Simulation summary

Na3SmBr6 (space group R-3), (11-20) surface, 3.7 Å film
functional: HSE06
remark: doubtful: this k-mesh is coarse for a metal
CBM depth below vacuum: 4.93 eV

CrMg2SrN4 (space group Pmn21, #31), (010) surface, 11.2 Å film
functional: HSE06
CBM depth below vacuum: 2.12 eV

antimony oxysulfide (Sb2OS2) (space group Cmc21, #36), (110) surface, 3.7 Å film
functional: PBEsol
CBM depth below vacuum: 4.14 eV

AlAuClBr3, I-for-Br substitution (site 2 of 3) in a sheet, 1 in 18
functional: r2SCAN
remark: doubtful
CBM depth below vacuum: 3.31 eV

WTiO4 (space group P21212), (100) surface, 4.6 Å film
functional: PBEsol
CBM depth below vacuum: 5.21 eV

ZnPS3, neutral P vacancy in a sheet, 30-atom cell
functional: r2SCAN
remark: doubtful
CBM depth below vacuum: 4.76 eV

cerium disulfide (CeS2) (space group P4/nmm, #129), (100) surface, 8.0 Å film
functional: BEEF-vdW
CBM depth below vacuum: 6.41 eV

FeNb2O6 (space group C2/m), (010) surface, 5.6 Å film
functional: HSEsol
CBM depth below vacuum: 2.79 eV

GaAlN2 (space group Cm), (010) surface, 6.3 Å film
functional: r2SCAN
CBM depth below vacuum: 3.32 eV

NaRaIrH6 (space group F-43m), (110) surface, 5.6 Å film
functional: HSE06
CBM depth below vacuum: 1.06 eV

CdMgS2 (space group P-4m2, #115), (100) surface, 6.1 Å film
functional: r²SCAN+D4
CBM depth below vacuum: 3.47 eV

AgV2O6 (space group P-1, #2), (100) surface, 10.4 Å film
functional: r2SCAN
remark: doubtful
CBM depth below vacuum: 6.63 eV